Computed values

bare monoclinic HfO2(-111), Mo atom (bonded to O and 4 Cl, and to O of the surface) of intact adsorbed MoOCl4, coverage 0.76 per nm² by PBEsol ΔSCF on r²SCAN+rVV10 geometries (remark: its lab check passed, but had no case like this; its calibration, in a metal, may not carry over; less sure, as electrons probably drifted into a level that the hole pulls down; functionals disagree widely; less sure for a transition metal in a compound) => core-level Mo 3d5/2 binding energy (from the vacuum level of the adsorbate-free surface, calibrated to one measured line) 237.34 eV
amorphous In-Ga-Zn oxide (In:Ga:Zn = 1:4:1), O atom (bonded to 3 Ga at 1.86 to 1.88 Å), defect-free, quenched sample 5 by r²SCAN with semicore states (remark: such values missed their lab check; a learned potential made the glass) => quadrupole coupling C_Q of ¹⁷O 5.78 MHz
a shorted capacitor of wurtzite Al0.86Sc0.14N (0001) between Ta-ended TaN(111) electrodes, 8 cation planes thick, ordered alloy with zigzag chains of the rarer cation, rock-salt TaN strained to fit the film, abrupt single-domain model by r²SCAN+rVV10 (remark: this method missed its lab check; an electrode reconstructed; includes any change in the interface's bonding) => change in the electron barrier on polarization switching (pointing away from the electrode minus toward it) -0.18 eV, effective screening length -0.006 Å
alpha-AlF₃ (space group R3̄c, no. 167), C_F by r²SCAN with HSE06 band edges (remark: an unsure finite-size correction; the host's gap may be too narrow) => transition level above valence band (+5/+3) 2.53 eV, transition level below conduction band (+5/+3) 7.98 eV
single interstitial Ir atom in a-WO₃, q = +3, EF = Eg/2 above the VBM, average of the lowest-energy sites of all cells by DD-PBE0 on r²SCAN geometries (remark: not checked against measurements; a learned potential made the glass; the glass settled further in some cells) => solution energy (against a free Ir atom) -8.49 eV
hydrogen interstitial (H_i) in amorphous In-Al oxide with In:Al = 2:1, charge +1 (hydroxyl), O–In bond lengths 2.34, 2.37 and 2.49 Å, H to next O 2.03 Å by r2SCAN (remark: a learned potential made the glass; this method's wavenumbers just missed their lab check) => harmonic O-H stretch wavenumber 3641 cm-1, O-H bond length 0.971 Å, Bader charge of H 0.56 e
O vacancy with 2 of its neighboring O swapped for 2 N, near the a-HfO₂/a-InGaZn₄O₇ interface, at a depth of 0.6 Å in amorphous InGaZn₄O₇ from interface 1 by HISS (remark: one site in one model; one charge is only metastable; the glass itself may hold the carrier; the defect moves or rebonds away from this site; a nearby site is lower; a lower state of another sort isn't counted; includes a wider rearrangement of the stack; an unsure charge correction; the same calculation in HSE06 missed its lab check) => transition level above valence band of amorphous InGaZn4O7 (+6/+5) 3.67 eV
first intermediate in the aqueous cleavage of the Si-C bond of SiF3-C(SiH3)3 (a cluster model of SiC or SiCO) by HF2⁻, 3 further explicit waters, etchant at 1 mol/L, associative path; at this point: adduct by B3LYP-D4/C-PCM => Si-C distance (bond to the leaving group) 1.879 Å
perovskite NaTaO3, (001) film at +2% biaxial strain, space group Amm2, pseudocubic axes a ≤ b, single domain at 0 K and fixed strain by LDA (remark: the same calculation in r2SCAN+rVV10 missed its lab check; the cell is polar, so this may be a frozen ferroelectric's response; its symmetry isn't settled; the soft mode is very sensitive to the pseudopotentials) => permittivity between fields of ±1 MV/cm (normal to the film) 76.6, polarization induced by 1 MV/cm (normal to the film) 6.69 μC/cm², energy density stored at 1 MV/cm (normal to the film) 3.10 J/cm³
CHCCCH adsorbed on Ir(100) by RPBE//rev-vdW-DF2 (remark: the same calculation in rev-vdW-DF2 missed its lab check on binding energies) => harmonic free energy of adsorption at 10 Pa (200 °C) -2.53 eV, harmonic free energy of adsorption at 10 Pa (300 °C) -2.24 eV, harmonic free energy of adsorption at 10 Pa (400 °C) -1.95 eV
a single Al adatom on Si(100)-(2×1), with one OH and one H on each dimer, and every OH on the same side of the row by r²SCAN+rVV10 (remark: may depend on the cell and k-mesh) => distance to the nearest O atom (at the easiest hop's saddle) 2.06 Å, height above the clean surface's outermost atom (at the easiest hop's saddle) -1.77 Å, Bader charge (at the easiest hop's saddle) 0.90 e, magnitude of its Hirshfeld spin moment (at the easiest hop's saddle) 0.00 μB
amorphous In-Zn-O with In:Zn = 2:1, Zn atom (bonded to 4 O at 1.94 to 2.04 Å), sample 4, generated by quenching, no defect introduced by LAK on r²SCAN geometries (remark: such values missed their lab check; a learned potential made the glass) => quadrupole coupling C_Q of ⁶⁷Zn 23.1 MHz
gas-phase ion-pair formation e⁻ + NbF4(OtBu) → NbF3(OtBu)⁺ + F⁻ + e⁻ by ωB97M-V//ωB97X-D3(BJ) (remark: not checked against measurements) => thermochemical threshold energy at 0 K 8.82 eV
wurtzite AlN, Ca_Al–v_Al, spin magnetic moments of 0 and 1 μB in charge states 0 and -1, respectively by HSE06 => mass-weighted displacement ΔQ between the charge states (0/-1) 1.60 amu^½ Å, largest displacement of an atom between the charge states (0/-1) 0.14 Å
wurtzite GaN (space group P63mc), Mn on Ga's site next to S on N's site, charge 0, spin 5/2, about Cs symmetry, nucleus: Ga with 4 N at 1.91 to 1.97 Å, 3.3 Å from the atom with the most spin by DD-PBE0 on HSE06 geometries => quadrupole coupling eQVzz/h of ⁶⁹Ga -12.8 MHz, net spin on the atom (in its Voronoi cell) 0.009 electrons
pristine (1̄11) facet of monoclinic-phase ZrO₂, ordered monolayer of the phosphonic acid C6H6F9O3P (R-PO(OH)2 → RPO3H* + H*, R = 1H,1H,2H,2H-perfluorohexyl, H* on a surface anion), Γ = 2.25 molecules nm⁻², 1/cell by rev-vdW-DF2 (remark: protons moved, so the layer isn't quite the equation's product) => number of gauche bonds in the tails 0 per cell, mean number of bonds to the surface 3 per molecule, mean bond length from the molecule's O to the surface's Zr 2.19 Å
removal of the dimethylacetamidinate ligand from Mg(OH)(Me-amd) in the gas phase, leaving Mg(OH), Me-amd: N,N'-dimethylacetamidinato by B2GP-PLYP-D3(BJ)//ωB97X-D3(BJ) (remark: not checked against measurements) => bond dissociation energy at 0 K 4.42 eV
hydroxylated (0001) surface of α-Al₂O₃ with a bridging OH density of 15.3 nm⁻², C atom (in C9H24HfN3; bonded to 3 H and C; one of 3 alike) of the adsorbed product of the step O-H* + Hf(NEtMe)4 → O-Hf(NEtMe)3* + HNEtMe, coverage = 0.73/nm2 by r²SCAN ΔSCF on r²SCAN+rVV10 geometries (remark: not checked against measurements; the product may have lower forms) => initial-state part of the C 1s shift (relative to C bonded to 3 H and C in gaseous Hf(NEtMe)4) -0.50 eV
amorphous SiO₂ terminated with free OH groups at 1.4 per nm², etch step (*O)Si(OH)3 + H2O(g) → *OH + Si(OH)4(g) (H2O breaking the last Si-O back bond; once the site has reacted with 2 H2O), Si site with initial Si-O bond lengths of 1.62, 1.63, 1.63 and 1.64 Å, cleavage of the 1.64 Å bond, 1.45 nm² surface cell by r²SCAN+rVV10 (remark: not checked against measurements; one patch of a glass that a learned potential made; one site of one small amorphous model; the surface is metastable, as it has a lower form) => adsorption energy before reaction (negative if bound) -1.36 eV, reaction energy (from the separated reactants to the separated products) 0.83 eV, reaction energy (from the separated reactants to the separated products, at the best site found) 0.76 eV, reaction energy (from the separated reactants to the adsorbed products, before desorption) -0.34 eV, desorption energy of the gaseous product 1.17 eV
amorphous In-Zn-O with In:Zn = 1:2, O atom (bonded to 1 In and 3 Zn; 2.85 Å from the defect) at interstitial H (charge +1; as a hydroxyl; nearest metals Zn at 2.4 Å, Zn at 2.4 Å, Zn at 2.5 Å, Zn at 2.6 Å and In at 2.8 Å) by r2SCAN (remark: such values missed their lab check; a learned potential made the glass) => quadrupole coupling C_Q of ¹⁷O 1.42 MHz, field-gradient asymmetry η 0.63
bare Ru(0001), band of the C-O stretch of CO bonded to W (the higher in wavenumber of 2 such; one mode per cell) at the reacting site after the step W(CO)6 → W(CO)5* + CO*, 1.0 nm² cell by PBEsol (remark: the product may have lower forms) => mean length of the stretching bonds 1.152 Å
cubic Ni₃Si (space group Pm3̄m, no. 221), Cu₃Au-type, simple shear on the (111) plane in the [112̄] direction, other stress components relaxed by r2SCAN (remark: past the first instability in r2SCAN) => true shear stress (at 21% shear strain) 7.77 GPa
H-passivated Ge(111), one H per top Ge, with 7.2 nm⁻² O added by adsorption, removal of one surface atom as GeO(g), A = 1.25 nm² per surface cell by RPBE//r²SCAN+rVV10 (remark: not checked against measurements; an upper bound) => removal energy (at the easiest site found, with any ligands taken from the surface) 2.86 eV
the reaction SiH2I2* → SiH2I* + I* on Si-terminated NbSi2(10-12) precovered with 16.9 Nb per nm², 1.53 nm² cell by harmonic transition-state theory on optB88-vdW//rev-vdW-DF2 (remark: the same calculation in rev-vdW-DF2 missed its lab check on clean surfaces' barriers; the surface itself rearranges; the layer rearranges into a lower form than its reference; an adsorbed state may be short-lived; the layer has a lower arrangement that the search missed; the layer is metastable; no saddle, as the path falls straight to the products; may be too fast, as any rise to the separated fragments isn't counted; a reactant or product has no intact minimum; further bonds break past the saddle) => log10 of the backward rate constant in s⁻¹ (300 °C, per site at unit coverages) -16.9
B3-type ZnO:Hf with cation-site occupancies of 4.17% Hf and 4.17% compensating vacancies, relaxed lattice parameters and positions (zero stress), one Zn₄₄Hf₂O₄₈ SQS, no configurational averaging by r2SCAN (remark: the same calculation in HSE06 missed its lab check) => computed band gap (counting any defect levels) 0.97 eV
Si-Si bond oxidation of SiH(OSiH₃)₂-SiH₃ (cluster model of silicon's native oxide) by H₂O₂ with HF in aqueous solution, +3 explicit H2O, [preassociated etchant] = 1 M, one-step oxidation by ωB97M-V/SMD//B3LYP-D4 (remark: this method missed its lab check) => gas-phase electronic part of the Gibbs energy barrier at 25 °C 80.5 kJ/mol, continuum solvation part of the Gibbs energy barrier at 25 °C -32.0 kJ/mol, zero-point part of the Gibbs energy barrier at 25 °C 0.4 kJ/mol, thermal enthalpy part of the Gibbs energy barrier at 25 °C -3.2 kJ/mol, entropic (-TΔS) part of the Gibbs energy barrier at 25 °C 62.9 kJ/mol
InGaZnO4 (space group P2/m), W on In's site next to interstitial O, with its cations ordered, on the In site with 6 O neighbours at a mean 2.19 Å, net spin 0 μB at charge +3 and 1 μB at charge +2, in a metastable form at charge +2 by HSE06 (remark: one charge is never the lowest (negative U); such values missed their lab check) => relaxation energy (charge +3, from the geometry of charge +2) 0.94 eV, Huang Rhys factor (charge +3, from the geometry of charge +2) 37, effective phonon energy (charge +3, along the +3/+2 configuration coordinate) 20 meV, relaxation energy (charge +2, from the geometry of charge +3) 1.00 eV, Huang Rhys factor (charge +2, from the geometry of charge +3) 40, effective phonon energy (charge +2, along the +3/+2 configuration coordinate) 20 meV
hexagonal SiC (space group P6₃mc, no. 186), interstitial Na atom at an edge-type threading dislocation (a-type), 4H, Burgers vector b = 1/3⟨11-20⟩, dislocation line ∥ [0001], (11̄00) glide plane, most stable core found, one defect every 10.1 Å along the dislocation by HSE06 on r²SCAN geometries (remark: not checked against measurements) => most stable charge state (at the core, Fermi level at mid-gap) -1 e, most stable charge state (in the bulk, Fermi level at mid-gap) 1 e, transition level above the bulk valence band (+1/0, at the core) 1.32 eV, transition level above the bulk valence band (0/-1, at the core) 1.40 eV
diamond(111) surface whose top C atoms each carry one H, ordered monolayer of the alkene C12H7F17 (C-H* + R-CH=CH2 → C-CH2CH2R*, R = 1H,1H,2H,2H-perfluorodecyl) by r²SCAN+rVV10 on rev-vdW-DF2 geometries (remark: not checked against measurements; a small difference, which magnifies errors) => reaction energy per added molecule (on going from 2.61 to 3.04 per nm², negative if favourable) -2.6 eV, reaction energy per added molecule (on going from 3.04 to 3.65 per nm², negative if favourable) -0.6 eV
a bilayer of WSSe (Se-W-S from the bottom) on WSSe (S-W-Se from the bottom) sliding from AbA BcB to AbA CaC stacking, at +2% biaxial strain, sites lettered from the bottom, anions in capitals by HSE06-D3(BJ) on r²SCAN+rVV10 geometries (remark: not checked against measurements) => change in the electrostatic potential step (vacuum above minus below) 80.1 mV, switchable 2D polarization (half the magnitude of the change in the vertical dipole per area) 0.355 pC/m
hydroxylated hexagonal La₂O₃(0001) with 10.0 × 10¹⁴ OH per cm², band of the O-H stretch of hydrogen-bonded OH bonded to two La (one mode per cell) at the reacting site before the step O-H* + HfCl4 → O-HfCl3* + HCl, A_cell = 1.2 nm² by rev-vdW-DF2 (remark: not checked against measurements; one of several forms of this termination) => infrared intensity (per cell, field normal to the surface) 4.8 km/mol
amorphous Ta₂O₅ bearing 4.7 OH groups per square nanometer, O atom (in C6H15O3Ti; bonded to C and Ti; one of 2 alike) of the adsorbed product of the step O-Ti(OiPr)3* + H2O → O-Ti(OH)(OiPr)2* + iPrOH (earlier: Ti(OiPr)4 binds at O-H and loses OiPr as iPrOH), coverage = 0.79/nm2 by HSE06 ΔSCF on r²SCAN+rVV10 geometries (remark: not checked against measurements; one small patch, and a learned potential made the glass; the surface is metastable, as it has a lower form; the product may have lower forms) => core-level O 1s binding-energy shift (relative to O bonded to C and Ti in gaseous Ti(OiPr)4) -0.80 eV